Relaxed structures from a DFT study of Si on Se's site in free-standing monolayer PdSe2 (pentagonal)

They can include metastable forms and reference structures, such as a clean host or a free molecule. Learned potentials proposed many of the starting structures, and made any amorphous part.

A slab (Pd24Se47Si, charge +2), relaxed in r2SCAN+rVV10:
72
Lattice="16.9274 11.692 0 -16.9274 11.692 0 0 0 18" pbc="T T F"
Se -1.349 1.496 7.961
Se -14.074 10.122 8.126
Se 14.053 10.178 8.143
Se -1.238 18.82 8.237
Se 2.851 4.322 8.29
Se -2.893 4.389 8.298
Se -12.375 13.132 8.254
Se 10.046 7.247 8.384
Se -1.243 7.264 8.395
Se 4.433 7.252 8.427
Se -8.457 10.175 8.438
Se 8.431 10.176 8.423
Se 10.041 13.102 8.38
Se -8.467 16.014 8.43
Se -2.851 15.956 8.42
Se 2.811 15.987 8.411
Se 8.438 16.026 8.442
Se 4.442 18.912 8.353
Se -6.861 7.259 8.466
Se -2.848 10.171 8.51
Se 2.803 10.156 8.453
Se -6.826 13.089 8.485
Se -1.222 13.054 8.467
Se 4.419 13.083 8.471
Si -16.856 11.641 8.787
Pd -14.711 12.38 8.805
Pd -0.644 21.183 8.846
Pd -0.635 3.646 8.883
Pd 13.474 12.395 8.942
Pd -11.896 9.469 9.05
Pd 5.056 3.638 9.117
Pd 2.201 6.522 9.117
Pd 10.677 9.48 9.092
Pd -3.444 18.216 9.063
Pd 2.198 18.249 9.07
Pd -9.088 6.563 9.201
Pd -3.453 6.565 9.186
Pd 7.843 6.551 9.183
Pd -0.616 9.464 9.213
Pd 5.026 9.472 9.208
Pd -9.061 12.404 9.197
Pd 2.198 12.387 9.215
Pd 7.846 12.403 9.204
Pd -6.255 15.329 9.22
Pd -0.615 15.297 9.18
Pd 5.027 15.317 9.196
Pd 10.665 15.323 9.155
Pd -6.258 9.478 9.256
Pd -3.439 12.391 9.268
Se 1.545 2.85 9.656
Se -3.992 20.486 9.733
Se 1.57 20.524 9.669
Se -4.016 2.917 9.798
Se -0.023 5.793 9.816
Se -11.317 11.7 9.802
Se 11.314 11.707 9.838
Se -0.017 17.558 9.838
Se 5.62 5.85 9.934
Se 1.6 8.732 9.94
Se -9.712 8.802 9.933
Se -5.646 17.586 9.902
Se 5.611 17.558 9.919
Se -5.659 5.847 9.959
Se -4.044 8.77 10.012
Se 7.251 8.782 9.954
Se -5.659 11.707 10.039
Se -0.013 11.686 9.999
Se 5.634 11.696 9.969
Se -9.674 14.641 9.951
Se -4.041 14.631 9.986
Se 1.605 14.629 9.958
Se 7.247 14.637 9.969

A slab (Pd24Se47Si, charge +1, net moment 1 μB), relaxed in r2SCAN+rVV10:
72
Lattice="16.9274 11.692 0 -16.9274 11.692 0 0 0 18" pbc="T T F"
Se -1.343 1.492 7.944
Se -14.065 10.129 8.083
Se 14.048 10.169 8.114
Se -12.363 13.133 8.197
Se -1.254 18.82 8.232
Se 2.856 4.331 8.253
Se -2.89 4.396 8.255
Se 10.033 13.103 8.344
Se 4.439 18.908 8.323
Se 10.048 7.239 8.386
Se -1.249 7.279 8.385
Se 4.431 7.256 8.409
Se -8.448 10.177 8.431
Se 8.432 10.172 8.403
Se -8.456 16.013 8.428
Se -2.851 15.951 8.45
Se 2.806 15.985 8.405
Se 8.438 16.028 8.418
Se -6.862 7.259 8.451
Se -2.848 10.175 8.533
Se 2.803 10.163 8.459
Se -6.822 13.089 8.497
Se -1.228 13.055 8.512
Se 4.412 13.081 8.458
Pd -0.636 3.651 8.846
Si -16.839 11.636 8.758
Pd -14.701 12.386 8.758
Pd -0.644 21.185 8.81
Pd 13.474 12.393 8.907
Pd -11.897 9.47 9.018
Pd 2.198 18.253 9.049
Pd 5.054 3.639 9.087
Pd 2.201 6.524 9.092
Pd 10.675 9.48 9.079
Pd 10.665 15.322 9.121
Pd -3.45 18.216 9.075
Pd 7.842 6.55 9.173
Pd -9.088 6.563 9.181
Pd -3.454 6.565 9.17
Pd -0.618 9.465 9.231
Pd 5.026 9.474 9.199
Pd -9.062 12.402 9.183
Pd 2.2 12.39 9.232
Pd 7.843 12.402 9.175
Pd -6.254 15.329 9.237
Pd -0.614 15.301 9.204
Pd 5.023 15.317 9.182
Pd -6.258 9.475 9.256
Pd -3.443 12.392 9.305
Se 1.543 2.852 9.607
Se 1.57 20.533 9.628
Se -3.996 20.492 9.725
Se -4.013 2.918 9.758
Se -0.022 5.793 9.788
Se -11.324 11.705 9.774
Se 11.314 11.711 9.802
Se -0.015 17.569 9.832
Se -5.657 5.838 9.941
Se 5.618 5.849 9.919
Se 1.601 8.728 9.94
Se -9.72 8.799 9.908
Se 7.25 8.78 9.938
Se -9.685 14.636 9.931
Se 7.244 14.634 9.943
Se -5.651 17.587 9.924
Se 5.611 17.56 9.902
Se -4.049 8.761 10.025
Se -0.002 11.682 10.028
Se 5.638 11.7 9.964
Se -4.046 14.633 10.027
Se 1.607 14.636 9.97
Se -5.665 11.7 10.056

A slab (Pd24Se47Si), relaxed in r2SCAN+rVV10:
72
Lattice="16.9274 11.692 0 -16.9274 11.692 0 0 0 18" pbc="T T F"
Se -1.336 1.481 7.986
Se -14.055 10.149 8.094
Se 14.043 10.164 8.14
Se -2.887 4.39 8.243
Se -12.357 13.131 8.174
Se -1.267 18.83 8.249
Se 2.859 4.337 8.261
Se 10.031 13.098 8.338
Se 4.433 18.915 8.3
Se 10.051 7.233 8.395
Se -6.869 7.256 8.415
Se -1.249 7.282 8.363
Se 4.432 7.252 8.407
Se -8.452 10.174 8.402
Se 2.807 10.165 8.44
Se 8.433 10.166 8.397
Se 4.413 13.08 8.426
Se -8.458 16.012 8.417
Se -2.848 15.96 8.443
Se 2.805 15.993 8.386
Se 8.438 16.022 8.394
Se -2.844 10.177 8.478
Se -6.837 13.093 8.457
Se -1.23 13.069 8.488
Si -16.819 11.627 8.799
Pd -14.692 12.397 8.774
Pd -0.646 21.187 8.825
Pd -0.638 3.653 8.854
Pd 13.472 12.391 8.929
Pd -11.892 9.474 9.013
Pd 2.197 18.256 9.038
Pd 5.054 3.639 9.083
Pd 2.201 6.53 9.09
Pd -3.456 6.567 9.138
Pd 10.67 9.477 9.089
Pd 10.664 15.321 9.104
Pd -3.457 18.216 9.097
Pd 7.842 6.549 9.172
Pd -9.091 6.56 9.15
Pd -6.259 9.473 9.21
Pd -0.62 9.47 9.201
Pd 5.025 9.474 9.191
Pd -9.065 12.398 9.157
Pd 2.203 12.391 9.208
Pd 7.84 12.399 9.158
Pd -6.255 15.326 9.218
Pd -0.613 15.306 9.195
Pd 5.021 15.319 9.156
Pd -3.445 12.392 9.262
Se 1.54 2.861 9.616
Se 1.57 20.537 9.626
Se -4.017 2.925 9.76
Se -0.024 5.802 9.78
Se -11.323 11.713 9.783
Se 11.307 11.71 9.806
Se -0.012 17.573 9.836
Se -4.009 20.488 9.753
Se -5.658 5.841 9.907
Se 5.623 5.848 9.927
Se 1.594 8.738 9.923
Se -9.717 8.792 9.883
Se 7.245 8.777 9.936
Se 5.634 11.705 9.949
Se -9.688 14.626 9.918
Se 1.607 14.635 9.946
Se 7.238 14.631 9.92
Se -5.657 17.572 9.942
Se 5.608 17.564 9.881
Se -4.049 8.769 9.983
Se -5.666 11.697 10
Se 0 11.686 9.996
Se -4.05 14.627 10.014

A slab (Pd24Se47Si), relaxed in HSE06:
72
Lattice="17.0428 11.6918 0 -17.0428 11.6918 0 0 0 17" pbc="T T F"
Se -1.347 1.474 7.539
Se -14.157 10.15 7.59
Se 14.15 10.163 7.642
Se -12.464 13.13 7.693
Se 2.882 4.332 7.781
Se -2.89 4.379 7.751
Se 10.091 13.091 7.825
Se -1.287 18.824 7.756
Se 4.444 18.914 7.775
Se 4.451 7.244 7.914
Se 10.11 7.226 7.895
Se -6.927 7.253 7.889
Se -1.264 7.274 7.867
Se -8.502 10.172 7.881
Se 2.835 10.158 7.933
Se 8.499 10.159 7.888
Se -6.894 13.091 7.945
Se 4.43 13.075 7.91
Se -8.507 16.01 7.92
Se -2.856 15.96 7.942
Se 2.829 15.989 7.872
Se 8.505 16.016 7.868
Se -2.851 10.171 7.968
Se -1.249 13.065 7.978
Si -16.923 11.616 8.277
Pd -14.796 12.398 8.258
Pd -0.649 21.176 8.298
Pd -0.64 3.652 8.358
Pd 13.558 12.39 8.412
Pd -11.978 9.475 8.473
Pd 2.208 18.254 8.505
Pd 5.089 3.638 8.573
Pd 2.215 6.531 8.582
Pd -9.155 6.558 8.597
Pd -3.48 6.564 8.609
Pd 10.74 9.474 8.563
Pd -9.126 12.396 8.624
Pd 7.891 12.398 8.619
Pd 5.053 15.318 8.611
Pd 10.733 15.319 8.566
Pd -3.481 18.214 8.58
Pd 7.896 6.549 8.653
Pd -6.304 9.472 8.667
Pd -0.624 9.469 8.675
Pd 5.058 9.473 8.663
Pd -3.469 12.389 8.728
Pd 2.217 12.389 8.674
Pd -6.299 15.323 8.693
Pd -0.618 15.303 8.667
Se 1.545 2.865 9.092
Se 1.57 20.536 9.078
Se -4.065 2.927 9.219
Se -11.38 11.708 9.238
Se -4.05 20.492 9.208
Se -5.693 5.845 9.342
Se -0.015 5.811 9.252
Se -9.794 8.791 9.311
Se 11.383 11.711 9.258
Se -0.001 17.568 9.293
Se 5.655 17.567 9.307
Se 5.674 5.853 9.392
Se 1.596 8.746 9.381
Se -4.091 8.771 9.423
Se 7.283 8.783 9.387
Se -5.695 11.696 9.44
Se 0.008 11.69 9.442
Se 5.681 11.709 9.39
Se -9.761 14.624 9.373
Se 1.609 14.634 9.39
Se 7.275 14.634 9.351
Se -5.688 17.57 9.398
Se -4.088 14.625 9.461

A slab (Pd24Se47Si, charge -1, net moment 1 μB), relaxed in r2SCAN+rVV10:
72
Lattice="16.9274 11.692 0 -16.9274 11.692 0 0 0 18" pbc="T T F"
Se -1.299 1.445 7.989
Se -14.089 10.141 8.123
Se -2.885 4.384 8.196
Se 14.103 10.189 8.161
Se -12.375 13.145 8.167
Se 2.848 4.339 8.26
Se 10.033 13.089 8.329
Se -1.264 18.84 8.274
Se 4.408 18.927 8.298
Se 10.054 7.23 8.397
Se -6.876 7.263 8.389
Se -1.233 7.276 8.35
Se 4.437 7.252 8.409
Se -8.457 10.176 8.396
Se 2.805 10.164 8.441
Se 8.434 10.169 8.391
Se -6.837 13.099 8.448
Se 4.407 13.08 8.426
Se -8.459 16.015 8.43
Se 2.799 15.991 8.388
Se 8.431 16.024 8.364
Se -2.841 10.177 8.463
Se -1.228 13.071 8.488
Se -2.837 15.971 8.456
Pd -14.7 12.382 8.803
Pd -0.651 3.638 8.86
Pd 13.48 12.404 8.931
Pd -0.636 21.177 8.924
Pd -11.9 9.483 9.009
Pd 5.05 3.642 9.083
Pd 2.207 6.534 9.091
Pd -9.095 6.562 9.126
Pd -3.449 6.563 9.098
Pd 10.671 9.478 9.083
Pd -9.066 12.4 9.148
Pd 7.838 12.402 9.149
Pd 5.019 15.318 9.144
Pd 10.66 15.318 9.07
Pd -3.456 18.219 9.11
Pd 2.188 18.25 9.059
Pd 7.843 6.552 9.179
Pd -6.26 9.475 9.19
Pd -0.62 9.469 9.192
Pd 5.023 9.476 9.189
Si -16.863 11.668 9.167
Pd 2.202 12.389 9.211
Pd -6.253 15.328 9.221
Pd -0.61 15.302 9.208
Pd -3.444 12.389 9.252
Se 1.52 2.843 9.609
Se -4.016 2.94 9.726
Se -4.004 20.501 9.743
Se 1.584 20.526 9.683
Se -0.017 5.797 9.777
Se -11.327 11.723 9.76
Se 11.312 11.707 9.802
Se -5.649 5.837 9.86
Se 5.622 5.854 9.937
Se 1.589 8.736 9.922
Se -9.717 8.79 9.876
Se 7.243 8.781 9.93
Se 5.635 11.706 9.946
Se -9.697 14.623 9.92
Se 7.24 14.637 9.9
Se -0.019 17.567 9.856
Se 5.605 17.566 9.857
Se -4.05 8.762 9.955
Se -5.665 11.695 9.984
Se -0.002 11.682 9.993
Se -4.049 14.623 10.011
Se 1.611 14.631 9.953
Se -5.659 17.574 9.951

A slab (Pd24Se47Si, charge -1, net moment 1 μB), relaxed in HSE06:
72
Lattice="17.0428 11.6918 0 -17.0428 11.6918 0 0 0 17" pbc="T T F"
Se -1.304 1.431 7.549
Se -14.194 10.134 7.63
Se -2.891 4.37 7.716
Se 14.22 10.199 7.685
Se -12.482 13.144 7.652
Se 2.859 4.328 7.775
Se 10.096 13.082 7.821
Se 8.499 16.015 7.837
Se -1.283 18.832 7.782
Se 4.415 18.927 7.784
Se 4.453 7.245 7.903
Se 10.116 7.226 7.888
Se -6.93 7.256 7.858
Se -1.25 7.265 7.857
Se -8.504 10.17 7.853
Se 2.832 10.158 7.933
Se 8.503 10.164 7.881
Se -6.89 13.098 7.919
Se 4.425 13.075 7.914
Se -8.504 16.015 7.909
Se 2.824 15.986 7.879
Se -2.848 10.171 7.952
Se -1.246 13.066 7.978
Se -2.842 15.972 7.953
Pd -14.805 12.382 8.295
Pd -0.656 3.635 8.37
Pd 13.571 12.408 8.431
Pd -0.632 21.168 8.422
Pd 5.081 3.639 8.546
Pd -11.987 9.483 8.465
Pd 10.728 15.317 8.536
Pd 2.199 18.246 8.54
Pd 2.219 6.533 8.576
Pd -9.157 6.559 8.567
Pd -3.475 6.56 8.573
Pd 7.898 6.551 8.643
Pd -6.305 9.473 8.637
Pd 10.745 9.477 8.554
Pd -9.126 12.397 8.586
Pd 7.892 12.4 8.61
Pd 5.051 15.318 8.604
Pd -3.479 18.218 8.591
Pd -0.625 9.466 8.665
Pd 5.057 9.473 8.655
Si -16.963 11.658 8.717
Pd -3.469 12.387 8.714
Pd 2.215 12.386 8.68
Pd -6.296 15.327 8.682
Pd -0.613 15.299 8.683
Se 1.521 2.847 9.093
Se -4.069 2.946 9.2
Se -0.006 5.805 9.249
Se -11.385 11.725 9.188
Se -4.043 20.506 9.2
Se 1.594 20.52 9.158
Se -5.687 5.842 9.297
Se -9.791 8.792 9.288
Se 11.388 11.707 9.259
Se -9.772 14.618 9.341
Se 7.279 14.64 9.332
Se -0.013 17.562 9.319
Se 5.656 17.57 9.285
Se 5.675 5.854 9.379
Se 1.591 8.742 9.374
Se -4.095 8.765 9.395
Se 7.283 8.782 9.372
Se -5.698 11.695 9.412
Se 0.006 11.684 9.439
Se 5.683 11.707 9.385
Se 1.613 14.629 9.401
Se -5.692 17.572 9.4
Se -4.089 14.622 9.451

A slab (Pd24Se47Si, charge -2), relaxed in r2SCAN+rVV10:
72
Lattice="16.9274 11.692 0 -16.9274 11.692 0 0 0 18" pbc="T T F"
Se -1.437 1.411 7.728
Se -2.831 4.425 8.042
Se -14.114 10.146 7.961
Se -6.893 7.287 8.214
Se -12.428 13.312 8.236
Se 8.389 16.011 8.248
Se 4.349 18.924 8.217
Se -8.446 10.221 8.262
Se 10.006 13.039 8.329
Se 14.072 10.14 8.371
Se -1.152 7.216 8.533
Se -2.79 10.179 8.542
Se -6.821 13.151 8.528
Se 2.754 15.996 8.506
Se 8.412 10.129 8.615
Se 4.384 13.058 8.57
Se -1.258 18.899 8.571
Se 4.433 7.207 8.728
Se 10.054 7.236 8.673
Se 2.784 10.125 8.698
Pd -14.735 12.351 8.679
Se -1.195 13.094 8.708
Se -8.45 16.029 8.677
Se -2.816 16.003 8.713
Se 2.818 4.231 8.76
Pd -11.918 9.492 8.845
Pd -0.756 3.464 8.908
Pd 13.44 12.407 8.898
Pd 10.632 15.318 8.916
Pd -9.107 6.576 8.965
Pd -3.436 6.552 9.037
Si 0.001 0.117 9.062
Pd -6.268 9.473 9.09
Pd -9.062 12.405 9.137
Pd 2.181 18.287 9.144
Pd -0.626 21.27 9.121
Pd 7.828 12.404 9.237
Pd 5.002 15.331 9.175
Pd 2.215 6.491 9.343
Pd 10.663 9.494 9.314
Pd 5.084 3.662 9.389
Pd -0.615 9.435 9.386
Pd 5.007 9.463 9.447
Pd -3.429 12.377 9.371
Pd 2.2 12.378 9.413
Pd -6.233 15.335 9.416
Pd -0.59 15.332 9.448
Pd -3.448 18.242 9.395
Se -4.029 2.989 9.549
Pd 7.849 6.548 9.47
Se -5.681 5.836 9.67
Se -9.731 8.811 9.693
Se -11.352 11.718 9.651
Se 1.66 20.622 9.694
Se 5.613 17.607 9.769
Se -0.001 5.598 9.912
Se -4.087 8.727 9.918
Se 11.302 11.775 9.894
Se 7.245 14.677 9.87
Se -5.674 11.653 9.993
Se -4.023 20.526 10.01
Se 5.645 11.738 10.11
Se -9.658 14.551 10.114
Se 1.64 14.642 10.135
Se 0.036 17.605 10.092
Se 1.558 8.694 10.18
Se 7.225 8.779 10.198
Se 0.004 11.656 10.195
Se -4.042 14.587 10.199
Se -5.65 17.565 10.208
Se 0.707 1.962 10.257
Se 5.642 5.842 10.272

A slab (Pd24Se47Si, charge -2, net moment 2 μB), relaxed in r2SCAN+rVV10:
72
Lattice="16.9274 11.692 0 -16.9274 11.692 0 0 0 18" pbc="T T F"
Se -1.426 1.39 7.681
Se -14.137 10.094 7.909
Se -2.844 4.417 8.02
Se -12.392 13.263 8.109
Se -6.887 7.291 8.242
Se 4.345 18.894 8.231
Se 2.869 4.324 8.344
Se -8.434 10.235 8.327
Se 8.381 16.011 8.289
Se 14.101 10.139 8.414
Se 10 13.03 8.353
Se -1.144 7.232 8.514
Se 4.445 7.245 8.65
Se -2.77 10.188 8.65
Pd -14.703 12.34 8.552
Se -6.815 13.142 8.639
Se 4.364 13.059 8.629
Se 2.735 15.982 8.585
Se 2.773 10.131 8.724
Se 8.421 10.141 8.66
Se -8.451 16.034 8.736
Se -1.25 18.913 8.696
Pd -0.739 3.48 8.833
Se 10.056 7.23 8.768
Pd -11.932 9.477 8.813
Se -1.193 13.092 8.828
Se -2.803 16 8.848
Pd 13.465 12.409 8.899
Pd 10.631 15.311 8.94
Si 0.043 0.135 8.993
Pd -3.425 6.543 9.03
Pd -9.112 6.577 8.991
Pd 5.024 3.659 9.218
Pd -6.266 9.469 9.156
Pd -9.08 12.411 9.18
Pd 4.995 15.327 9.232
Pd 2.184 18.29 9.2
Pd -0.599 21.295 9.178
Pd 2.21 6.453 9.253
Pd 7.82 12.409 9.278
Pd -0.593 9.419 9.443
Pd 10.667 9.5 9.368
Se -4.015 2.989 9.535
Pd 7.819 6.548 9.5
Pd 5.001 9.473 9.452
Pd -3.425 12.376 9.492
Pd 2.193 12.367 9.496
Pd -6.244 15.334 9.53
Pd -3.444 18.241 9.506
Se -11.381 11.712 9.599
Pd -0.579 15.331 9.571
Se -5.671 5.838 9.682
Se -9.759 8.812 9.704
Se 1.689 20.641 9.726
Se 5.611 17.609 9.802
Se -0.008 5.591 9.861
Se 11.321 11.787 9.906
Se 7.243 14.682 9.913
Se -4.083 8.697 9.963
Se 0.829 2.032 10.129
Se -5.678 11.638 10.096
Se 5.638 11.73 10.15
Se -9.746 14.566 10.092
Se -4.018 20.537 10.066
Se 5.581 5.838 10.195
Se 1.593 8.641 10.187
Se 7.209 8.786 10.217
Se 1.662 14.632 10.249
Se 0.063 17.611 10.196
Se 0.007 11.636 10.293
Se -4.047 14.586 10.311
Se -5.656 17.58 10.319

A slab (Pd24Se47Si, charge -2), relaxed in r2SCAN+rVV10:
72
Lattice="16.9274 11.692 0 -16.9274 11.692 0 0 0 18" pbc="T T F"
Se -1.287 1.414 7.95
Se -14.107 10.105 7.98
Se -12.383 13.168 8.049
Se -2.891 4.391 8.125
Se 2.858 4.37 8.144
Se 14.138 10.209 8.143
Se 4.388 18.918 8.202
Se -6.867 7.278 8.334
Se -1.222 7.277 8.339
Se -8.44 10.184 8.346
Se 10.033 13.077 8.278
Se 8.432 16.025 8.274
Se -1.272 18.856 8.312
Se 10.065 7.223 8.42
Se 4.447 7.26 8.379
Se 2.8 10.165 8.433
Se 8.434 10.161 8.366
Se -6.815 13.114 8.45
Se 4.401 13.071 8.393
Se -8.444 16.016 8.441
Se 2.787 15.979 8.354
Se -2.837 10.182 8.475
Se -1.231 13.075 8.516
Se -2.832 15.979 8.498
Pd -14.706 12.34 8.67
Pd -0.66 3.627 8.797
Pd -11.903 9.485 8.884
Pd 13.475 12.411 8.894
Pd 5.043 3.644 9
Pd 2.218 6.538 9.045
Pd -9.093 6.565 9.036
Pd 10.659 15.314 8.993
Pd 2.187 18.245 9.016
Pd -0.629 21.189 8.957
Pd -3.447 6.562 9.055
Pd 10.671 9.482 9.074
Pd -9.063 12.403 9.093
Pd 7.837 12.4 9.103
Pd 5.02 15.312 9.081
Pd 7.844 6.55 9.18
Pd -6.254 9.48 9.167
Pd -0.617 9.465 9.195
Pd 5.022 9.479 9.172
Pd 2.204 12.388 9.205
Pd -0.602 15.304 9.233
Pd -3.457 18.223 9.151
Si -16.857 11.702 9.291
Pd -3.443 12.389 9.278
Pd -6.24 15.335 9.251
Se 1.518 2.803 9.458
Se -11.342 11.725 9.623
Se 1.618 20.537 9.618
Se -4.014 2.953 9.664
Se -0.001 5.774 9.74
Se -4 20.522 9.733
Se -5.65 5.83 9.792
Se -9.728 8.79 9.791
Se 11.311 11.715 9.768
Se 7.246 14.647 9.822
Se 5.607 17.568 9.757
Se 5.613 5.852 9.911
Se -4.053 8.75 9.944
Se 1.592 8.723 9.909
Se 7.237 8.781 9.913
Se 5.638 11.713 9.921
Se -9.725 14.614 9.884
Se -0.003 17.572 9.866
Se -5.671 11.691 9.99
Se 0.007 11.674 10.004
Se -4.043 14.621 10.05
Se 1.626 14.635 9.953
Se -5.664 17.581 9.998

A slab (Pd24Se47Si, charge -1, net moment 1 μB), relaxed in HSE06:
72
Lattice="17.0428 11.6918 0 -17.0428 11.6918 0 0 0 17" pbc="T T F"
Se -1.47 1.402 7.31
Se -14.22 10.068 7.48
Se -2.888 4.398 7.604
Se -12.487 13.237 7.631
Se 2.918 4.321 7.85
Se -6.951 7.273 7.797
Se -8.489 10.196 7.827
Se 8.455 16.001 7.837
Se 4.372 18.891 7.797
Se 10.069 13.042 7.901
Se -1.183 7.202 8.035
Se 14.195 10.141 7.977
Se 4.453 7.231 8.117
Se 8.498 10.136 8.101
Se -2.802 10.166 8.111
Pd -14.814 12.334 8.074
Se -6.869 13.124 8.061
Se 4.396 13.056 8.116
Se -8.491 16.024 8.132
Se 2.782 15.985 8.089
Se 10.126 7.231 8.179
Se 2.809 10.124 8.185
Se -1.265 18.919 8.198
Se -1.219 13.085 8.259
Se -2.817 16.011 8.27
Pd -0.772 3.47 8.405
Pd -12.002 9.471 8.35
Si 0.06 0.131 8.545
Pd -9.171 6.568 8.531
Pd 13.525 12.403 8.464
Pd 10.699 15.316 8.488
Pd -3.465 6.543 8.573
Pd -6.308 9.464 8.644
Pd -9.126 12.398 8.622
Pd 5.087 3.654 8.672
Pd 2.227 6.446 8.736
Pd 5.035 15.319 8.733
Pd 2.197 18.274 8.716
Pd -0.608 21.286 8.718
Pd 10.737 9.49 8.825
Pd 7.877 12.394 8.751
Pd 7.896 6.547 8.891
Pd -0.611 9.414 8.885
Pd 5.043 9.461 8.885
Pd -3.455 12.374 8.903
Pd 2.206 12.362 8.93
Pd -6.287 15.325 8.908
Pd -3.471 18.247 8.949
Pd -0.596 15.322 8.995
Se -4.081 2.984 9.098
Se -11.417 11.716 9.087
Se -5.709 5.84 9.214
Se -9.817 8.809 9.216
Se 1.683 20.62 9.237
Se 5.661 17.596 9.315
Se 0 5.614 9.374
Se -4.118 8.722 9.447
Se 11.372 11.765 9.421
Se 7.282 14.661 9.403
Se -5.704 11.655 9.511
Se -9.781 14.573 9.489
Se -4.071 20.529 9.547
Se 0.846 2.055 9.623
Se 5.666 5.838 9.594
Se 1.583 8.657 9.599
Se 7.269 8.778 9.609
Se 5.685 11.711 9.58
Se 0.048 17.589 9.646
Se 0.006 11.64 9.69
Se -4.092 14.594 9.684
Se 1.636 14.622 9.659
Se -5.695 17.559 9.686

A slab (Pd24Se47Si, charge -2), relaxed in HSE06:
72
Lattice="17.0428 11.6918 0 -17.0428 11.6918 0 0 0 17" pbc="T T F"
Se -1.286 1.384 7.51
Se -14.224 10.086 7.516
Se -12.494 13.171 7.54
Se -2.899 4.37 7.608
Se 2.857 4.34 7.689
Se 14.271 10.221 7.701
Se 8.489 16.013 7.728
Se 4.384 18.921 7.71
Se -6.932 7.272 7.757
Se -1.234 7.267 7.815
Se -8.499 10.181 7.778
Se 10.094 13.064 7.761
Se 4.461 7.246 7.885
Se 10.126 7.217 7.917
Se -2.841 10.182 7.935
Se 2.828 10.157 7.927
Se 8.504 10.154 7.862
Se -6.876 13.118 7.906
Se 4.414 13.067 7.894
Se -8.494 16.018 7.923
Se 2.808 15.976 7.869
Se -1.288 18.849 7.859
Se -1.244 13.076 8.015
Se -2.829 15.987 8.021
Pd -14.825 12.33 8.179
Pd -0.673 3.617 8.295
Pd -11.993 9.486 8.348
Pd 13.569 12.418 8.399
Pd 10.721 15.313 8.43
Pd 5.071 3.641 8.483
Pd 2.225 6.531 8.533
Pd -9.158 6.562 8.458
Pd -3.473 6.558 8.482
Pd 10.746 9.48 8.55
Pd -9.127 12.4 8.521
Pd 5.05 15.313 8.549
Pd 2.195 18.242 8.536
Pd -0.617 21.186 8.503
Pd -6.306 9.477 8.571
Pd 5.055 9.473 8.643
Pd 7.891 12.399 8.562
Pd 7.897 6.549 8.653
Pd -0.625 9.462 8.652
Pd -3.469 12.386 8.727
Pd 2.215 12.381 8.685
Pd -6.29 15.333 8.713
Pd -0.603 15.302 8.739
Pd -3.481 18.226 8.657
Si -16.967 11.711 8.94
Se 1.497 2.796 8.966
Se -4.074 2.971 9.112
Se -11.401 11.73 9.054
Se 1.638 20.532 9.142
Se -5.69 5.838 9.179
Se 0.001 5.781 9.192
Se -9.796 8.791 9.19
Se 11.385 11.717 9.225
Se 5.662 17.573 9.191
Se -4.039 20.532 9.208
Se -4.103 8.751 9.336
Se -9.797 14.604 9.307
Se 7.288 14.651 9.25
Se 5.665 5.85 9.369
Se 1.586 8.728 9.355
Se 7.277 8.783 9.363
Se -5.706 11.685 9.387
Se 5.688 11.713 9.363
Se 1.631 14.625 9.422
Se 0 17.565 9.369
Se 0.011 11.671 9.452
Se -4.091 14.614 9.49
Se -5.702 17.578 9.456

A slab (Pd24Se47Si, charge -2), relaxed in HSE06:
72
Lattice="17.0428 11.6918 0 -17.0428 11.6918 0 0 0 17" pbc="T T F"
Se -1.461 1.408 7.26
Se -14.207 10.134 7.473
Se -2.847 4.414 7.562
Se -6.952 7.285 7.718
Se -12.532 13.316 7.745
Se 8.453 16.009 7.748
Se 4.367 18.927 7.725
Se -8.494 10.213 7.76
Se 10.065 13.037 7.831
Se 14.183 10.147 7.887
Se -1.169 7.197 8.049
Se -2.805 10.168 8.04
Se -6.873 13.146 8.022
Se 2.786 15.995 7.999
Se 8.48 10.128 8.104
Se 4.408 13.058 8.062
Se -1.278 18.896 8.074
Se 4.456 7.206 8.22
Se 10.117 7.234 8.162
Se 2.81 10.123 8.187
Pd -14.85 12.352 8.17
Se -1.216 13.088 8.188
Se -8.494 16.024 8.174
Se -2.825 16.004 8.203
Se 2.857 4.24 8.283
Pd -12 9.497 8.326
Pd -0.77 3.448 8.425
Pd -9.172 6.578 8.445
Pd 13.522 12.409 8.39
Pd 10.699 15.319 8.396
Si 0.01 0.108 8.548
Pd -3.462 6.549 8.53
Pd -6.311 9.473 8.57
Pd -9.12 12.404 8.608
Pd 5.035 15.332 8.649
Pd 2.194 18.284 8.625
Pd -0.628 21.26 8.612
Pd 7.879 12.403 8.708
Pd 2.238 6.498 8.835
Pd 10.734 9.493 8.788
Pd -3.451 12.375 8.837
Pd 5.127 3.67 8.865
Pd 7.906 6.549 8.939
Pd -0.621 9.434 8.858
Pd 5.04 9.463 8.914
Pd 2.216 12.378 8.874
Pd -6.273 15.335 8.889
Pd -0.596 15.328 8.911
Pd -3.472 18.243 8.872
Se -4.082 2.992 9.016
Se -5.716 5.84 9.13
Se -11.411 11.729 9.105
Se -9.805 8.815 9.152
Se 5.658 17.61 9.224
Se 1.662 20.616 9.161
Se 7.281 14.678 9.323
Se 0.018 5.604 9.392
Se -4.124 8.732 9.381
Se -5.699 11.658 9.446
Se 11.374 11.774 9.357
Se 0.04 17.597 9.543
Se -4.064 20.53 9.468
Se 1.558 8.715 9.633
Se 7.263 8.782 9.638
Se 0.014 11.66 9.63
Se 5.691 11.741 9.556
Se -9.72 14.553 9.566
Se -4.074 14.59 9.64
Se 1.638 14.643 9.575
Se 0.705 1.947 9.74
Se 5.696 5.857 9.721
Se -5.681 17.569 9.656
